Calculations on the recoil ejection of SiF from the surface of bare p(2×2) buckled-dimer (100) surface of silicon modified by adding 1.7 HF per square nanometer (recoil: 8.453 eV to whole SiF, direction: outward normal, Si-Si bonds to surface: 3, depth of group's Si below highest atom: 1.50 Å, cell: 1.18 nm², temperature: 0 K, one trajectory) with r²SCAN molecular dynamics yield a restoring force on the SiF group at t = 101.8 fs of 0.76 eV/Å, a restoring force on the SiF group at t = 127.3 fs of 0.46 eV/Å and a restoring force on the SiF group at t = 157.3 fs of 0.25 eV/Å.